Simulation summary

crystal  space group  system  functional  remark  result
amorphous Ga-Zn-O with Ga:Zn = 1:2  -  Zn atom (bonded to 4 O; to 5 O without the defect; 2.22 Å from the defect) at an O vacancy holding one H (charge +1; as H on metal; the missing O was bonded to 4 Zn; nearest metals Zn at 1.7 Å, Zn at 2.0 Å, Zn at 2.2 Å, Zn at 2.7 Å and Zn at 3.2 Å)  DFT-r2SCAN  such values missed their lab check; a learned potential made the glass  quadrupole coupling C_Q of ⁶⁷Zn 42.6 MHz; field-gradient asymmetry η 0.66
C  Fd-3m  B on C's site next to B on C's site, charge -1, spin 1/2, about D3d symmetry, nucleus: C with 4 C at 1.53 to 1.55 Å, 2.44 Å from the atom with the most spin, mean of 6 alike  r2SCAN on HSE06 geometries  -  net spin on the atom (in its Voronoi cell) 0.029 electrons
reaction of the HF$_2$⁻ anion with Si(OH)F$_2$–GeH$_3$ (model compound for SiGe) that cleaves the Si–Ge linkage in water  -  3 further explicit waters, etchant at 1 mol/L, associative path  LC-ωPBE-D3(BJ)/SMD//B3LYP-D4  this method missed its lab check  Gibbs energy of the first transition state relative to the separated reactants (Si-F forms, 25 °C) 24.9 kJ/mol; Gibbs energy of the first intermediate relative to the separated reactants (adduct, 25 °C) 3.8 kJ/mol; Gibbs energy of the second transition state relative to the separated reactants (Si-F forms and 4 H transfers, 25 °C) 43.5 kJ/mol; Gibbs energy of the second intermediate relative to the separated reactants (adduct, 25 °C) -4.7 kJ/mol; Gibbs energy of the third transition state relative to the separated reactants (Si-Ge breaks, 25 °C) 57.9 kJ/mol; Gibbs energy of the third intermediate relative to the separated reactants (with the bond broken and a new group on the center, 25 °C) 35.7 kJ/mol
IrSi  Pnma  solute Mn atoms, rich limits set by the pure elements or spontaneous vacancies, ignoring other compounds  DFT-r2SCAN  not checked against measurements  equilibrium activation energy of diffusion as an interstitial, from its most stable site (Ir-rich) 2.55 eV; equilibrium activation energy of diffusion as an interstitial, from its most stable site (Si-rich) 3.96 eV
reactant complex of the gas-phase ligand exchange MoOCl3 + Al(N(CH3)2)3 → MoO(N(CH3)2)Cl2 + Al(N(CH3)2)2Cl  -  doublet  ωB97M-V//ωB97X-D3(BJ)  not checked against measurements  enthalpy at 298 K relative to the separated reactants -175.0 kJ/mol
amorphous Ga2O3  -  Ga atom (bonded to 5 O at 1.89 to 2.00 Å), defect-free, quenched sample 8  LAK on r2SCAN geometries  such values missed their lab check; a learned potential made the glass  quadrupole coupling C_Q of ⁷¹Ga -16.4 MHz
monoclinic HfO$_2$  -  Rh on the Hf site (Rh$_\text{Hf}$)  DD-RSH-CAM  this charge state isn't settled  distance from the Rh atom to its nearest neighbour, O (charge -5) 1.93 Å; displacement of the Rh atom from the lattice site (charge -5) 1.34 Å
magnesium-doped ZrO$_2$, antipolar orthorhombic phase (Pbca), 6.25% of cation sites doped, 3.12% of oxygen sites vacant as compensation  -  clamped to the polar phase's (111) plane at -2% biaxial strain, in its own lowest orientation, one quasi-random Zr30Mg2O62 cell  r2SCAN+rVV10  not checked against measurements  calculated band gap (counting any defect levels) 4.16 eV